bare Ru(0001) as against amorphous SiO₂ with 4.1 × 10¹⁴ OH/cm², initial uptake of bis(cyclopentadienyl)ruthenium after the inhibitor (dimethylamino)trimethylsilane (100 Pa; a full layer wherever it stays), precursor pressure of 10 Pa by transition-state theory on rev-vdW-DF2//r²SCAN+rVV10 (no better than guessing on published processes) (remark: this method missed its lab check on sticking probabilities; first steps on ideal surfaces, not a film's selectivity; one patch of a glass that a learned potential made; the slab has a lower form; this approach missed its lab check on selectivity; uptake on Ru(0001) may be too high; uptake on SiO2 may be too high) => log10 of the relative uptake rate on Ru(0001) versus SiO₂ at 150 °C 44.9, log10 of the relative uptake rate on Ru(0001) versus SiO₂ at 250 °C 36.4